Simulation summary

| Compound | Symmetry | Case | Theory | Remark | Result |
|---|---|---|---|---|---|
| La1 Te2 | Pmmn | - | DFT-LDA | - | density of states within about 0.4 eV of the Fermi level 0.188 states/eV per atom |
| Pt1 Se4 Sn1 | P-3m1 | - | DFT (PBE) | - | density of states within about 0.4 eV of the Fermi level 0.183 states/eV per atom |
| Mo5 N6 Ti1 | P-3m1 | - | WC | - | density of states within about 0.4 eV of the Fermi level 0.641 states/eV per atom |
| C1 N1 Nb1 W1 | Pmm2 | - | DFT-LDA | - | density of states within about 0.4 eV of the Fermi level 0.132 states/eV per atom; energy relative to the Cm order -4.924 meV/atom |
| ZrNbN2 | R-3m | - | DFT (PBE) | - | density of states within about 0.4 eV of the Fermi level 0.397 states/eV per atom; energy relative to the P3m1 order -10.69 meV/atom |
| Cr1 N3 Nb1 Ti1 | P-3m1 | P-3m1 order with 0% unlike pairs | DFT (r2SCAN) | - | density of states within about 0.4 eV of the Fermi level 0.343 states/eV per atom; spin polarisation near the Fermi level 9.27 %; largest spin moment on one atom 2.645 μB |
| C1 N1 Ti2 | C2/m | - | DFT (PBE) | - | density of states within about 0.4 eV of the Fermi level 0.320 states/eV per atom; energy relative to the Cm order 2.970 meV/atom |
| Pt3Ni5Si8 | Cm | - | DFT-LDA | - | density of states within about 0.4 eV of the Fermi level 0.306 states/eV per atom |
| S2 Se6 Ta1 W3 | Pm | - | rev-vdW-DF2 | - | density of states within about 0.4 eV of the Fermi level 0.256 states/eV per atom |
| Sc1 Si1 Zn1 | P-6m2 | on the lattice of ScAuSi | DFT (r2SCAN) | - | density of states within about 0.4 eV of the Fermi level 0.453 states/eV per atom |
| Si7C6Ge | R3m | at 4 GPa | DFT-LDA | doubtful: the k-mesh, or the interpolation on it, may be too coarse | density of states within about 0.4 eV of the Fermi level 0.131 states/eV per atom |
| Al2 Au3 Ga1 S6 | Cm | - | DFT (PBEsol) | doubtful | density of states within about 0.4 eV of the Fermi level 0.290 states/eV per atom |
| face-centered cubic Ti | - | - | DFT (PBEsol) | - | density of states within about 0.4 eV of the Fermi level 1.630 states/eV per atom; energy relative to the P6/mmm structure 69.43 meV/atom |
| NbTaSi2 | Pmm2 | at 2.5 GPa | AM05 | - | density of states within about 0.4 eV of the Fermi level 0.471 states/eV per atom |
| Ta3AlC2 MAX phase | - | +3% uniaxial strain along [0001] | DFT (PBEsol) | - | density of states within about 0.4 eV of the Fermi level 0.175 states/eV per atom |
| Al2 Ir1 | I4/mcm | on the lattice of Al2Cu | DFT (PBEsol) | - | density of states within about 0.4 eV of the Fermi level 0.661 states/eV per atom; largest spin moment on one atom 0.000 μB; spin polarisation near the Fermi level -1.42 % |